Simulation summary

## LaRhZnSi2 [I-4m2]
HSE06 hybrid DFT results
calculated band gap: 0.00 eV

## SnTiInCl6 [C2, No. 5]
r2SCAN+U+rVV10 results
calculated band gap: 1.60 eV